We ran r2SCAN+rVV10 on r2SCAN geometries on one impact of a neutral 25 eV Ne atom on W(110) without adsorbates (normal incidence, impact line 0.87 Å from a top W atom and 0.84 Å from another W atom 2.1 Å below the top, slab at 0 K, at peak force on the projectile) (remark: not checked against measurements; one trajectory, not a mean) and found that its potential energy U, with U = 0 for the slab at rest and the projectile infinitely far away is 17.29 eV.
When one impact of a neutral 50 eV Ar atom on free sheet of graphene (normal incidence, aimed at a point 0.1 Å from the middle of the widest gap between the top atoms, trajectory passing 1.32 Å and 1.36 Å from two topmost C atoms, slab at 0 K, at peak force on the projectile) is calculated with RPBE on r2SCAN geometries (remark: not checked against measurements; one trajectory, not a mean), the potential energy U, with U = 0 for the slab at rest and the projectile infinitely far away is 21.27 eV.
We ran PBEsol on r2SCAN geometries on one impact of a neutral 5 eV H atom on a-Si3N4 with F and NH after structural rearrangement (incident along the surface normal, on a trajectory passing 1.77 Å from the H atom 0.7 Å above the top and 1.30 Å from the N atom at the top, substrate at 0 K, at the moment of maximum force on the projectile) (remark: not checked against measurements; one trajectory, not a mean; a learned potential made the glass) and found that its potential energy U, with U = 0 for the slab at rest and the projectile infinitely far away is 3.08 eV.
We ran r2SCAN on one impact of a neutral 25 eV Ar atom on α-quartz SiO2(0001) with 9.7 geminal silanols/nm² and 2.8 added HCl/nm² (incident along the normal, on a line that passes 1.88 Å from Cl 2.1 Å above the top and 0.48 Å from H 0.6 Å above the top, slab at 0 K, at the moment of the greatest force on the projectile) (remark: not checked against measurements; one trajectory, not a mean) and found that its potential energy U, with U = 0 for the slab at rest and the projectile infinitely far away is 7.74 eV.
When one impact of a neutral 25 eV Br atom on Si(100)-(2×1), with one Br on each dimer atom (incident along the normal, aimed at a point 0.1 Å from the highest Si atom, on a line that passes 0.77 Å from Br 2.1 Å above the top and 0.10 Å from Si at the top, slab at 0 K, at the moment of the greatest force on the projectile) is calculated with r2SCAN (remark: not checked against measurements; one trajectory, not a mean), the potential energy U, with U = 0 for the slab at rest and the projectile infinitely far away is 10.21 eV.
We ran r2SCAN on one impact of a neutral 50 eV Kr atom on adsorbate-free monoclinic HfO2(-111) (perpendicular incidence, aimed 0.1 Å off the highest Hf atom, path 1.69 Å from O (at the top) and 0.10 Å from Hf (0.9 Å below the top), substrate at 0 K, at maximum force on the projectile) (remark: not checked against measurements; one trajectory, not a mean) and found that its potential energy U, with U = 0 for the slab at rest and the projectile infinitely far away is 35.70 eV.
We ran RPBE on r2SCAN geometries on one impact of a neutral 25 eV H atom on unterminated amorphous InGaZnO4 (at normal incidence, lateral offsets 0.86 Å from O (2.0 Å down from the top) and 1.02 Å from Zn (2.0 Å down from the top), surface at 0 K, at F_max on the projectile) (remark: not checked against measurements; one trajectory, not a mean; a learned potential made the glass) and found that its potential energy U, with U = 0 for the slab at rest and the projectile infinitely far away is 3.83 eV.
When one impact of a neutral 15 eV Ar atom on clean Si0.5Ge0.5(100)-p(2×2) surface with buckled dimers (incident along the normal, aimed at a point 0.1 Å from the highest Si atom, on a line that passes 0.10 Å from Si 0.9 Å below the top and 1.97 Å from Ge 3.1 Å below the top, slab at 0 K, at the moment of the greatest force on the projectile) is calculated with PBEsol on r2SCAN geometries (remark: not checked against measurements; one trajectory, not a mean), the potential energy U, with U = 0 for the slab at rest and the projectile infinitely far away is 7.57 eV.